Calculated properties

| Crystal | Method | Remark | Si-Cl bond length in the transition state (breaking bond) [Å] | Magnitude of the TS imaginary frequency with the slab atoms held fixed [1/cm] | Bader charge on the adsorbate in the transition state (net) [e] | ZPVE correction to the forward barrier height [eV] |
|---|---|---|---|---|---|---|
| the reaction SiHCl* → SiH* + Cl* on Si-terminated TaSi2(10-12) | rev-vdW-DF2 | - | 2.71 | 118 | -0.52 | -0.01 |
| surface reaction SiCl2F_ads → SiClF_ads + Cl_ads on NiSi(111), Ni/Si termination | rev-vdW-DF2 | - | 3.07 | 43 | -0.48 | -0.02 |
| the reaction SiHCl3* → SiHCl2* + Cl* on Si-terminated C49-TiSi2(021) (axes a < c < b) | rev-vdW-DF2 | a lower path, on which other bonds change too, may exist; the saddle is mainly another motion than the bond's breaking; further bonds break past the saddle | 2.07 | 107 | -0.24 | -0.05 |
| the reaction Si2Cl6* → SiCl2SiCl3* + Cl* on Si-terminated PtSi(011) (axes b < a < c) | rev-vdW-DF2 | - | 2.21 | 95 | -0.26 | -0.02 |
| SiBrCl3* → SiBrCl2* + Cl* on the Si-terminated NbSi2(10-12) surface | rev-vdW-DF2 | - | 2.17 | 84 | -0.27 | -0.02 |
| SiCl2OH* → SiClOH* + Cl* on Ru/Si-terminated RuSi(110) with the CsCl structure | rev-vdW-DF2 | - | 3.48 | 54 | -0.20 | -0.02 |
| surface reaction SiHCl* → SiH* + Cl* on the Si-terminated MnP-type RhSi(011) surface (axes b < a < c) | rev-vdW-DF2 | - | 3.16 | 101 | 0.04 | -0.04 |